DFT results

Crystal; Space group; Case; Method; Result; measured
Ta2Be2Si; Cmcm; -; r2SCAN+rVV10; "density ρ 10.66 g cm⁻³; formation energy with respect to competing phases 92 meV/atom; energy of cohesion 6.28 eV per atom; electronic density of states at the Fermi level N(EF) 0.18 per eV per atom"; -
PdGaGe; F-43m; -; r2SCAN+rVV10; "density ρ 7.92 g cm⁻³; formation energy with respect to competing phases 124 meV/atom; energy of cohesion 4.16 eV per atom; electronic density of states at the Fermi level N(EF) 0.28 per eV per atom"; -
KPd3As4; P6/mmm; -; r²SCAN; "density ρ 5.30 g cm⁻³; energy of cohesion 3.35 eV per atom; electronic density of states at the Fermi level N(EF) 0.40 per eV per atom"; -
LiBeSb; P63mc; -; r2SCAN+rVV10; "density ρ 4.54 g cm⁻³; formation energy with respect to competing phases 14 meV/atom; energy of cohesion 3.09 eV per atom"; -
ThCo3B; R-3m; -; r²SCAN; "density ρ 10.64 g cm⁻³; formation energy with respect to competing phases 80 meV/atom; energy of cohesion 5.46 eV per atom; electronic density of states at the Fermi level N(EF) 0.12 per eV per atom"; -
MgAlGe; P4/nmm; -; PBEsol; "density ρ 3.66 g cm⁻³; electronic density of states at the Fermi level N(EF) 0.36 per eV per atom"; -
Sc2ON; Pmmn; -; r²SCAN; "density ρ 4.45 g cm⁻³; formation energy with respect to competing phases 7 meV/atom; energy of cohesion 6.68 eV per atom; electronic density of states at the Fermi level N(EF) 0.24 per eV per atom"; -
calcium chloride; P42/nmc; -; r2SCAN+rVV10; "density ρ 2.49 g cm⁻³; formation energy with respect to competing phases 41 meV/atom; energy of cohesion 4.38 eV per atom"; CaCl2 (Pnnm): density = 2.2 g/cm³ (given as relative density), cohesive energy = 4.17 eV per atom (heats of formation)
Nb6Cu4Ga3; P212121; -; r²SCAN; "density ρ 8.69 g cm⁻³; formation energy with respect to competing phases 21 meV/atom; energy of cohesion 5.07 eV per atom; electronic density of states at the Fermi level N(EF) 0.64 per eV per atom"; -
SiAsH; P3m1; -; r²SCAN; "density ρ 2.80 g cm⁻³; formation energy with respect to competing phases 36 meV/atom; energy of cohesion 3.34 eV per atom"; -
Pb2PoSe; Fd-3m; -; r2SCAN+rVV10; "density ρ 9.00 g cm⁻³; formation energy with respect to competing phases 19 meV/atom; energy of cohesion 3.32 eV per atom"; -
Pt5SiH2; P4/mmm; -; r²SCAN; "density ρ 15.85 g cm⁻³; energy of cohesion 4.91 eV per atom; electronic density of states at the Fermi level N(EF) 0.664 per eV per atom"; -
Lu2CoBe2B6; Cmmm; -; r²SCAN; "density ρ 7.78 g cm⁻³; formation energy with respect to competing phases 37 meV/atom; energy of cohesion 5.82 eV per atom; electronic density of states at the Fermi level N(EF) 0.21 per eV per atom"; -
Li2CuCoO4; P2/m; spin polarisation off; r2SCAN+U; "density ρ 4.92 g cm⁻³; electronic density of states at the Fermi level N(EF) 0.353 per eV per atom"; -
rubidium borohydride; F-43m; -; r²SCAN; "density ρ 1.72 g cm⁻³; formation energy with respect to competing phases 19 meV/atom; energy of cohesion 3.15 eV per atom"; RbBH4 (cubic, Fm-3m): density = 1.92 g/cm³
CsAgO; Cmcm; -; r2SCAN+rVV10; "density ρ 4.92 g cm⁻³; energy of cohesion 3.10 eV per atom"; CsAgO (KAgO type, I-4): density = 5.1 g/cm³ (directly measured density)
CaScTcH6; F-43m; -; r²SCAN; "density ρ 3.79 g cm⁻³; formation energy with respect to competing phases -60 meV/atom"; -
CaMo2Al4H; I4/mmm; -; r²SCAN; "density ρ 4.61 g cm⁻³; electronic density of states at the Fermi level N(EF) 0.28 per eV per atom"; -
YbCuBi; P63mc; -; r²SCAN; "density ρ 10.67 g cm⁻³; formation energy with respect to competing phases 58 meV/atom; energy of cohesion 3.29 eV per atom; electronic density of states at the Fermi level N(EF) 0.18 per eV per atom"; -
V5BeB3P3; P3m1; -; r2SCAN+rVV10; "density ρ 5.10 g cm⁻³; formation energy with respect to competing phases 51 meV/atom; energy of cohesion 5.62 eV per atom; electronic density of states at the Fermi level N(EF) 0.38 per eV per atom"; -
potassium sulfite; P-3m1; -; r2SCAN+rVV10; "density ρ 2.53 g cm⁻³; formation energy with respect to competing phases 89 meV/atom; energy of cohesion 4.15 eV per atom"; -
Sr2C7P; P-1; -; r2SCAN+rVV10; "density ρ 3.13 g cm⁻³; formation energy with respect to competing phases 17 meV/atom; energy of cohesion 6.53 eV per atom; electronic density of states at the Fermi level N(EF) 0.22 per eV per atom"; -
strontium nitride chloride; R-3m; -; r²SCAN; "density ρ 4.05 g cm⁻³; formation energy with respect to competing phases -95 meV/atom; energy of cohesion 4.10 eV per atom"; -
Pb2BiO2; P21/c; -; rev-vdW-DF2; "density ρ 8.67 g cm⁻³; formation energy with respect to competing phases 31 meV/atom"; -
SbAsTe3; P-3m1; -; optB86b-vdW; "density ρ 6.25 g cm⁻³; formation energy with respect to competing phases 19 meV/atom"; -
ZrBrCl4; C2; -; optB86b-vdW; "density ρ 2.69 g cm⁻³; formation energy with respect to competing phases 51 meV/atom"; -
Na2PbSnO3; R3; -; r²SCAN; "density ρ 5.45 g cm⁻³; formation energy with respect to competing phases 227 meV/atom"; -
HfGeO4; I41/a; -; r²SCAN; "density ρ 8.44 g cm⁻³; formation energy with respect to competing phases -18 meV/atom; energy of cohesion 6.43 eV per atom"; -
half-Heusler LuAuSn; -; -; r²SCAN; "density ρ 11.32 g cm⁻³; formation energy with respect to competing phases -163 meV/atom; energy of cohesion 4.55 eV per atom"; -
BaHgCl2F; I4/mmm; -; r2SCAN+rVV10; "density ρ 5.87 g cm⁻³; formation energy with respect to competing phases 48 meV/atom; energy of cohesion 3.77 eV per atom"; -
LaPt3B; P4mm; -; r²SCAN; "density ρ 14.55 g cm⁻³; formation energy with respect to competing phases -46 meV/atom; energy of cohesion 6.41 eV per atom; electronic density of states at the Fermi level N(EF) 0.11 per eV per atom"; -
Sr2HgN; P-3m1; -; r2SCAN+rVV10; "density ρ 6.44 g cm⁻³; formation energy with respect to competing phases 23 meV/atom; energy of cohesion 3.02 eV per atom; electronic density of states at the Fermi level N(EF) 0.33 per eV per atom"; -